Crystal, Symmetry, Method, Remark, Formation energy [eV atom⁻¹]
Na2RbBiI6, Fm-3m, PBEsol, -, -0.93
L12 Pt3Ag, Pm-3m, RPBE, doubtful: it includes the strain energy of another functional's geometry, 0.07